Simulation summary

Compound, Symmetry, Functional, Result
MgB4, Pnma, HSE06 with spin–orbit coupling, undoped Seebeck coefficient (600 K) 99 μV/K; undoped Seebeck coefficient (900 K) 54 μV/K
Ta3SBr7, Cm, HSE06 with spin–orbit coupling, "undoped Seebeck coefficient (best conducting, 900 K) -698 μV/K; undoped Seebeck coefficient (second, 900 K) -401 μV/K; undoped Seebeck coefficient (third, 900 K) -90 μV/K"